Calculated properties

## oxygen vacancy near the interface of germanium (001) with GeO2, distance to interface 2 = 4.9 Å, in a-GeO2, Ge coordination number 2
HISS results
remark: one site in one model; one charge is only metastable; the same calculation in HSE06 missed its lab check
0/-1 CTL with respect to the VBM of Ge: 1.46 eV